Simulation summary

Within r2SCAN+rVV10, the reaction Sn-O + NH3 → Sn-NH2 + H-O of one molecule with one Sn-O bond in ZnSnO₃ (amorphous) (product, typical 2.03 Å bond, attacked Sn [6 O], leaving O [1 Zn, 2 Sn, 106° and 128° to the bond]) (remark: a learned potential made the glass; other bonds change too) is found to have a separation between the Sn under attack and the departing O of 2.56 Å, a separation between the Sn under attack and the incoming molecule's N of 2.08 Å, a separation of the migrating hydrogen from the molecule-derived nitrogen of 2.42 Å and a d(O_leaving–H_transferred) of 1.01 Å.

the aqueous equilibrium [Hg(C3H4N2)(H2O)5]²⁺ + C3H4N2 ⇌ [Hg(C3H4N2)2(H2O)2]²⁺ + 3 H2O (ligand, in any protonation state: pyrazole) was studied in ωB97M-V/SMD//B3LYP-D4 with 12 explicit outer waters plus a DLPNO-CCSD(T) correction found without them (remark: the same calculation in ωB97M-V/SMD missed its lab check; the method's mean absolute error on like measurements is 2.3 log units), where its log₁₀ K_bind (25 °C) equals 9.7.

Within r2SCAN+rVV10, Pca2₁ HfO₂ with Y on 6.25% and V on 6.25% of the cation sites (zero stress, single Hf₂₈Y₂V₂O₆₄ SQS cell, homogeneous polarization switching with polar and spacer layers interchanged) is found to have a mean anion–cation relative displacement of 0.499 Å and an effective charge of an anion over its travel of -1.93 e.

Re single atom on free-standing 1L 1H-MoS₂ with three S column vacancies about one ring was studied in r2SCAN+rVV10 (remark: this method missed its lab check), where its transition-state energy for penetration relative to the free atom equals -5.67 eV, its energy change on moving one Re atom from the bulk to the transition state for crossing the sheet equals 2.29 eV and its energy relative to an adatom on the pristine sheet at the transition state for passing through equals -3.98 eV.

An F atom (in C4F6; bonded to C; F-C 1.34 Å; one of 3 alike) of reacted hexafluorobutadiene (rearranged) on clean (101)-oriented anatase-type TiO₂ surface (θ = 0.86 nm⁻²) was studied in HSE06 ΔSCF on r2SCAN+rVV10 geometries (remark: not checked against measurements; other products may be lower), where its shift in F 1s binding energy relative to F–C in gaseous C₄F₆ at 1.31 Å bond length equals -1.28 eV.

Within HSE06 on r2SCAN geometries, an In atom (with a share of the trapped electrons; neighbours O at 2.08, 2.11 and 2.18 Å; nearest metal In at 2.96 Å; 1.5 Å from the defect) at an O vacancy (charge 0; the missing O was bonded to 3 In; nearest metals In at 1.5 Å, In at 2.2 Å, In at 2.6 Å, In at 3.5 Å and Zn at 3.5 Å) in amorphous indium gallium zinc oxide with an atomic ratio of In:Ga:Zn = 5:1:6 (remark: such values missed their lab check, which had only other elements; a learned potential made the glass; includes a lasting rearrangement of the glass; the sign means little, as η is near 1) is found to have a ¹¹⁵In C_Q of -200 MHz and an asymmetry parameter of the nuclear quadrupole interaction of 0.85.

Zr at the Nb position (Zr_{Nb}) in Nb₄N₃ (I4/mmm, No. 139) (most stable of the symmetry-inequivalent sites) was studied in optB86b-vdW on r2SCAN geometries (remark: not checked against measurements), where its dissolution energy of Zr with elemental bulk Zr and Nb as reference states equals -1.09 eV.

An ordered monolayer of the thiol C7H8S (R-SH → RS* + ½ H2, R = benzyl) on pristine RuAl(110) (3.19 molecules/nm², 2 per cell) was studied in BEEF-vdW on rev-vdW-DF2 geometries (remark: not checked against measurements; r2SCAN+rVV10's magnetism here may be an artefact; a ring has leant over, and binds through its carbons), where its ΔE_rxn per molecule (vs uncoated surface + gas, negative if favourable) equals -2.01 eV.

Within LC-ωPBE-D3(BJ)/SMD//B3LYP-D4 with no outer waters and a literature proton hydration energy, the aqueous [Cu(C₂H₃O₃)(H₂O)₄]⁺/[Cu(C₂H₃O₃)(H₂O)] couple (one e⁻ consumed, 3 H₂O released) (ligand, in any protonation state: glycolate) (remark: the same calculation in ωB97M-V/SMD missed its lab check; the method's mean absolute error on like measurements is 0.44 V) is found to have a standard potential E° vs. SHE of 0.63 V.

Within RPBE//r2SCAN+rVV10, the reaction Hf* + F* + H(Me2amd)(g) → Hf(Me2amd)* + HF(g) (Me2amd = N,N'-dimethylacetamidinate) at a top Hf atom (originally bonded to 6 F; already out on the surface, 6.3 Å from its lattice site) on fluorinated monoclinic HfO2(-111), with 18.3 F per nm² (in a rebuilt form of the surface, 1.31 nm² cell) (remark: not checked against measurements; the surface has many rebuilt forms, and lower ones may exist; the surface is metastable, as it has a lower form) is found to have a reaction energy for uptake of the ligand of 1.42 eV.

Within r²SCAN, vacancy-mediated Sc diffusion in CoSi₂ (Fm-3m, No. 225) (initial configuration Sc on Co site plus V(Co), ground-state pair has Sc shifted to the Si site) is found to have a q_Bader(Sc) at the transition state of 1.45 e, a Sc magnetic moment at the saddle point of 0 Bohr magnetons, a relaxation volume at the saddle point of 13.2 Å3, a nearest scandium-silicon distance at the transition state of 2.53 Å and a nearest scandium-cobalt distance at the transition state of 2.57 Å.

gaseous Ga(NEtMe)2 (name: bis(ethylmethylamido)gallium) was studied in G0W0@ωB97X-D3(BJ)//ωB97X-D3(BJ) (remark: not checked against measurements), where its binding energy of occupied level 19 counted down from the HOMO, degenerate levels counted once equals 16.3 eV, its binding energy of occupied level 20 counted down from the HOMO, degenerate levels counted once equals 19.1 eV, its binding energy of occupied level 21 counted down from the HOMO, degenerate levels counted once equals 19.4 eV, its binding energy of occupied level 22 counted down from the HOMO, degenerate levels counted once equals 21.4 eV, its binding energy of occupied level 23 counted down from the HOMO, degenerate levels counted once equals 23.7 eV and its binding energy of occupied level 24 counted down from the HOMO, degenerate levels counted once equals 23.9 eV.

Vacancy-mediated Bi diffusion in Al (Fm-3m, No. 225) (replacing aluminum, with an aluminum-site vacancy as its partner) was studied in r²SCAN, where its Bi magnetic moment at the saddle point equals 0 Bohr magnetons, its relaxation volume at the saddle point equals 17.5 Å3 and its nearest bismuth-aluminum distance at the transition state equals 2.87 Å.

the reaction Ni(CH2CHCH2)(Cp)* → Ni(CH2CHCH)(Cp)* + H* on Si-terminated NiSi2(111) precovered with 5.2 I per nm² (1.15 nm² cell) was studied in rev-vdW-DF2 (remark: the barrier may be too high, as the path starts above the reactants' lowest state; the barrier may be too low, as DFT didn't follow the whole path), where its length of the breaking C-H bond in the transition state equals 1.68 Å, its magnitude of the TS imaginary frequency with the slab atoms held fixed equals 744 cm-1, its net charge on the adsorbate at the saddle point (Bader partitioning) equals -1.00 e and its ZPE difference between transition state and initial state equals -0.16 eV.

Within r²SCAN, an O atom (bonded to 3 In and 1 Zn at 1.94 to 2.23 Å) in indium zinc oxide (amorphous, 2 In per 1 Zn) (defect-free quenched configuration #5) (remark: such values missed their lab check; a learned potential made the glass) is found to have a ¹⁷O quadrupole coupling C_Q (eQV_zz/h) of -1.53 MHz and an asymmetry parameter of the nuclear quadrupole interaction of 0.69.

TS1 of aqueous Ta-N scission by HF in the surface-oxidised Ta nitride cluster model TaO(OH)₂-NHTaO(OH)₂ (3 further explicit waters, etchant at 1 mol/L, a path on which the metal first binds the new group; at this point: Ta-F forms and H transfer) was studied in B3LYP-D4/C-PCM, where its Ta–N distance to the leaving group equals 2.254 Å, its imaginary-mode frequency νi (magnitude) equals 82 cm-1 and its angle between the forming bond and the leaving-group bond equals 94 degrees.